LiBF4 (Cmcm), ion: Li, by: vacancy, directions: 1 by a learned potential (on structures that it relaxed and DFT didn't) => migration barrier for Li by vacancies, by a learned potential 0.14 eV
LiAcCl4 (#88), ion: Li, by: vacancy by the learned potential PET-MAD (on structures that it relaxed and DFT didn't) => migration barrier for Li by vacancies, by a learned potential 0.21 eV, migration barrier for Li by vacancies in all three directions, by a learned potential 0.21 eV